Y2AsN (space group P4/mmm) by vdW-DF2 (remark: doubtful: the cell and its end members may not have kept one structure) => YN–YAs mixing energy (Fm-3m endmembers as reference) 452.6 meV/atom
Y4As3N (space group Pm-3m) by HSE12 (remark: doubtful: the cell and its end members may not have kept one structure) => YN–YAs mixing energy (Fm-3m endmembers as reference) 333.0 meV/atom